DFT results

- zincblende boron nitride, beryllium at the boron position (Be(B)), -1 charge state, excluding phonon scattering by free carriers: r2SCAN + T-matrix and Boltzmann transport (remark: this method missed its lab check on dopants that give free carriers; the defect's scattering is probably a little low) lattice contribution to the thermal conductivity at 300 K with 1 × 10¹⁷ defects per cm³ 814 W m⁻¹ K⁻¹, lattice thermal conductivity at 300 K for a defect concentration of 1 × 10¹⁸ cm⁻³ 813 W m⁻¹ K⁻¹, k_L (300 K, defect conc. 1e19 cm⁻³) 800 W m⁻¹ K⁻¹, lattice thermal conductivity κ_L (300 K, 1e20 defects/cm³) 704 W m⁻¹ K⁻¹, κ_L at 300 K with 1 × 10²¹ defects/cm³ 419 W m⁻¹ K⁻¹
- rhombohedral IGZO (ZnInGaO4) (R3m), zirconium at the zinc position (Zr(Zn)), ordered approximant, +2 charged defect, excl. free-carrier scattering, directional avg.: PBEsol (partly with r2SCAN force constants) + T-matrix and Boltzmann transport (remark: the same calculation in r2SCAN missed its lab check on dopants that give free carriers; the defect's scattering is probably a little low; the real, disordered material conducts heat much less well) lattice contribution to the thermal conductivity at 300 K with 1 × 10¹⁷ defects per cm³ 23.2 W m⁻¹ K⁻¹, lattice thermal conductivity at 300 K for a defect concentration of 1 × 10¹⁸ cm⁻³ 23.2 W m⁻¹ K⁻¹, k_L (300 K, defect conc. 1e19 cm⁻³) 22.9 W m⁻¹ K⁻¹, lattice thermal conductivity κ_L (300 K, 1e20 defects/cm³) 20.6 W m⁻¹ K⁻¹, κ_L at 300 K with 1 × 10²¹ defects/cm³ 13.3 W m⁻¹ K⁻¹
- rocksalt magnesia, titanium at the magnesium position (Ti(Mg)), +2 charge state, excluding phonon scattering by free carriers: HSE06 (partly with r2SCAN force constants) + T-matrix and Boltzmann transport (remark: the same calculation in r2SCAN missed its lab check on dopants that give free carriers; the defect's scattering is probably a little low) lattice contribution to the thermal conductivity at 300 K with 1 × 10¹⁷ defects per cm³ 54.8 W m⁻¹ K⁻¹, lattice thermal conductivity at 300 K for a defect concentration of 1 × 10¹⁸ cm⁻³ 54.7 W m⁻¹ K⁻¹, k_L (300 K, defect conc. 1e19 cm⁻³) 53.4 W m⁻¹ K⁻¹, lattice thermal conductivity κ_L (300 K, 1e20 defects/cm³) 44.7 W m⁻¹ K⁻¹, κ_L at 300 K with 1 × 10²¹ defects/cm³ 26.5 W m⁻¹ K⁻¹
- zinc-blende BP (F-43m), F on P's site, charge +1, 1 unpaired electron, F relaxed off the site, no free-carrier scattering, 1e20 defects/cm³: HSE06 (partly with r2SCAN force constants) + T-matrix and Boltzmann transport (remark: the same calculation in r2SCAN missed its lab check on dopants that give free carriers; leaves out scattering by the defect's spin or reorientation; from a small supercell, whose images affect the defect strongly) lattice thermal conductivity at 300 K with a boundary scattering length of 20 nm 24.4 W m⁻¹ K⁻¹, lattice thermal conductivity at 300 K with a boundary scattering length of 100 nm 47.6 W m⁻¹ K⁻¹, lattice thermal conductivity at 300 K with a boundary scattering length of 1000 nm 73.8 W m⁻¹ K⁻¹
- 3C-carborundum (F-43m), zinc at the carbon position (Zn(C)), charge state +1, 3 unpaired electrons, free-carrier scattering neglected, defect concentration 1 × 10²⁰ cm⁻³: r2SCAN + T-matrix and Boltzmann transport (remark: this method missed its lab check on dopants that give free carriers; the defect's scattering is probably a little low; leaves out scattering by the defect's spin or reorientation; may not be converged in the phonon mesh) lattice thermal conductivity at 300 K with a boundary scattering length of 20 nm 28.8 W m⁻¹ K⁻¹, lattice thermal conductivity at 300 K with a boundary scattering length of 100 nm 61.2 W m⁻¹ K⁻¹, lattice thermal conductivity at 300 K with a boundary scattering length of 1000 nm 99.1 W m⁻¹ K⁻¹
- ZB gallium(III) arsenide, molybdenum interstitial (Mo(i)), charge q = 0, n_def = 1×10²⁰ cm⁻³: r2SCAN + T-matrix and Boltzmann transport (remark: this method missed its lab check) lattice thermal conductivity at 300 K with a boundary scattering length of 20 nm 4.90 W m⁻¹ K⁻¹, lattice thermal conductivity at 300 K with a boundary scattering length of 100 nm 8.79 W m⁻¹ K⁻¹, lattice thermal conductivity at 300 K with a boundary scattering length of 1000 nm 14.7 W m⁻¹ K⁻¹
- cubic carbon (C) (Fd-3m), substitutional gallium atom (Ga(C)), -1 charge state, excluding phonon scattering by free carriers: PBEsol (partly with r2SCAN force constants) + T-matrix and Boltzmann transport (remark: the same calculation in r2SCAN missed its lab check on dopants that give free carriers) lattice contribution to the thermal conductivity at 300 K with 1 × 10¹⁷ defects per cm³ 2290 W m⁻¹ K⁻¹, lattice thermal conductivity at 300 K for a defect concentration of 1 × 10¹⁸ cm⁻³ 2140 W m⁻¹ K⁻¹, k_L (300 K, defect conc. 1e19 cm⁻³) 1510 W m⁻¹ K⁻¹, lattice thermal conductivity κ_L (300 K, 1e20 defects/cm³) 579 W m⁻¹ K⁻¹
- α-aluminium oxide (R-3c), hafnium at the aluminum position (Hf(Al)), charge state 0, 1 unpaired electron, defect density 1e20 cm⁻³, isotropic average: HSE06 (partly with r2SCAN force constants) + T-matrix and Boltzmann transport (remark: the same calculation in r2SCAN missed its lab check; leaves out scattering by the defect's spin or reorientation; may not be converged in the phonon mesh; the force constants are rough) lattice thermal conductivity at 300 K with defect scattering from the mass difference only 26.7 W m⁻¹ K⁻¹, κ_lat at 300 K with the defect modeled as a pure force-constant perturbation 30.2 W m⁻¹ K⁻¹